Calculated properties

We ran RPBE//rev-vdW-DF2 on surface-bound Al(N(CH3)2)Cl2 on NiAl (110), Al/Ni-terminated (remark: the same calculation in rev-vdW-DF2 missed its lab check on binding energies) and found that its adsorption free energy in the harmonic approximation at 200 °C and 10 Pa is 0.50 eV, its adsorption free energy in the harmonic approximation at 300 °C and 10 Pa is 0.79 eV and its adsorption free energy in the harmonic approximation at 400 °C and 10 Pa is 1.07 eV. When N on O's site in amorphous In-Zn oxide (In:Zn = 2:1) (at an O site originally bonded to Zn at 1.90 Å, In at 2.05 Å, In at 2.08 Å) is calculated with HSE06 hybrid DFT (remark: a learned potential made the glass; not checked against measurements, and a related check on crystals missed; a single hole may be bound too weakly; one site in one model; includes a lasting rearrangement of the glass), the correlation energy U is -0.29 eV. We ran r²SCAN on HSE06 geometries on the fluorine–arsenic complex (F_i–As_Si) in α-quartz silica [No. 154] (charge -1, spin 1/2, about C1 symmetry, nucleus: O with 2 Si at 1.61 to 1.63 Å, 4.24 Å from the atom with the most spin) (remark: this charge is never the stable one; in a test radical the isotropic part was over 25% off the all-electron value) and found that its ¹⁷O Fermi contact term is -5.20 MHz and its electron–nuclear dipolar coupling constant T for ¹⁷O (A∥ = A_iso + 2T) is -2.27 MHz. When ruthenium at the copper position (Ru_Cu) in tetragonal copper dialuminide [No. 140] is calculated with RPBE (remark: not checked against measurements), the ΔE_f relative to the most stable Ru site (Cu-rich limit set by E_f = 0 for a native defect) is 0.00 eV, the ΔE_f relative to the most stable Ru site (Al-rich limit set by E_f = 0 for a native defect) is 0.00 eV and the defect formation energy relative to the lowest-energy Ru site, with chemical potentials halfway between their extremes is 0.00 eV.